Simulation summary

diamond cubic Si (Fd-3m), nearest-neighbor Ge_Si–B_Si pair, q = -1
functional: DFT (r2SCAN)
remark: such values missed their lab check; one k-point can split like atoms by about 0.3 eV; the frozen core may make Si's shifts 10 to 20% too large
initial-state Si 2p core-level shift (CLS) in binding energy vs. pristine bulk, mean over 3 atoms 2.6 Å from the defect centre: -0.35 eV
initial-state Si 2p core-level shift (CLS) in binding energy vs. pristine bulk, mean over 3 atoms 3.0 Å from the defect centre: -0.29 eV
initial-state Si 2p core-level shift (CLS) in binding energy vs. pristine bulk, mean over 5 atoms 3.9 Å from the defect centre: -0.31 eV
initial-state Si 2p core-level shift (CLS) in binding energy vs. pristine bulk, mean over 3 atoms 4.6 Å from the defect centre: -0.32 eV